First-principles data

- Hf₄Sb₂AsP (P-3m1), (11-20) surface plane, 3.8 Å thick: HSE calculated VBM–CBM gap 0.00 eV